First-principles data

Ta2O5 (Pmmn), C substituting for O (site 3 of 3), 5% C by DFT-HSE06 => net spin moment of the cell 0.001 μB
rock-salt BaO (Fm-3m), Si substituting for O, 12.5% Si by PBEsol+SOC => net spin moment of the cell 1.994 μB, largest spin moment on one atom 0.457 μB, largest orbital moment on one atom, in size 0.019 μB
Br2V (P-3m1, no. 164), neutral Br self-interstitial, cell size N_atoms = 27 by rVV10 (remark: not the ground state) => net spin moment of the cell 26 μB, largest spin moment on one atom 2.684 μB
MgO3V (Cmcm, no. 63), Au substituting for Mg, site fraction 1/6 by DFT-r2SCAN => net spin moment of the cell 5 μB, largest spin moment on one atom 0.806 μB
ZnS (P3m1), Ir substituting for Zn (site 5 of 8), 1 in 24 by optPBE-vdW => net spin moment of the cell 2.999 μB
CrF5 (C2/c, no. 15), Cl substituting for F (site 2 of 3), site fraction 1/30 by r²SCAN+rVV10 => net spin moment of the cell 6 μB, largest spin moment on one atom 1.077 μB
BiBrCa4Te2 (I4/mmm, no. 139), Sb substituting for Te, site fraction 1/10 by N12 (remark: doubtful) => net spin moment of the cell 0.167 μB, largest spin moment on one atom 0.016 μB
Li2O3Ti (C2/c, no. 15), neutral Li vacancy defect (site 2 of 2), cell size N_atoms = 36 by DFT (LDA) (remark: doubtful) => net spin moment of the cell 0.000 μB, largest spin moment on one atom 0.000 μB